Calculations on W4AlC [I422] with MS-PBEl (remark: doubtful: the cell and its end members may not have kept one structure) yield a mixing enthalpy with respect to I4/mcm W2Al and I4/mcm W2C of 172.0 meV atom⁻¹.
With DFT (PBEsol), we obtain for Al3CW8 [P422, No. 89] (remark: doubtful: the cell and its end members may not have kept one structure) a mixing enthalpy with respect to I4/mcm W2Al and I4/mcm W2C of 65.29 meV atom⁻¹.